pristine RuAl(110), surface Ru atom (bonded to 6 Al and 4 Ru, and to Cl of the adsorbate; 0.1 Å above the adsorbate-free surface's top heavy atom; one of 5 alike) beside reacted TiCl4 (split into Cl3Ti (on Al and Ru) and Cl (on Al and Ru)), coverage 1.00 per nm² / PBEsol ΔSCF on r2SCAN+rVV10 geometries (remark: its lab check passed, but had no case like this; other products may be lower) / Ru 3d5/2 relative binding energy (substrate line set to zero) -0.02 eV